DFT results

## O-deficient, Sr-doped monoclinic Hf0.5Zr0.5O2 (P21/c), 9.38% of cation sites holding Sr and 4.69% of O sites empty for charge neutrality, unstressed, disorder represented by a single Zr15Hf14Sr3O61 quasirandom cell
DFT (PBEsol) results
remark: not checked against measurements
total energy relative to the ferroelectric orthorhombic phase (Pca21): -28.1 meV per formula unit

## monoclinic HfO2 (P21/c) alloyed with Al and Nb at 6.25% and 6.25% of the metal sites, respectively, unstressed, disorder represented by a single Hf28Al2Nb2O64 quasirandom cell
r2SCAN+rVV10 results
remark: not checked against measurements
total energy relative to the ferroelectric orthorhombic phase (Pca21): -45.1 meV per formula unit